Simulation summary

dissociation of adsorbed SiClI$_{2}$ into adsorbed SiClI and I on the Co/Si-terminated CoSi$_{2}$(110) surface
functional: harmonic transition-state theory on rev-vdW-DF2
remark: this method missed its lab check on barriers; the saddle has no imaginary mode on a rigid slab
log₁₀ of the forward rate constant k$_{f}$ (s⁻¹) at 200 °C: 11.2
log₁₀ of the forward rate constant k$_{f}$ (s⁻¹) at 300 °C: 11.4
log₁₀ of the forward rate constant k$_{f}$ (s⁻¹) at 400 °C: 11.5
log₁₀(k_−1/s⁻¹), reverse step, per site with θ = 1 for each reacting adsorbate, T = 300 °C: 9.2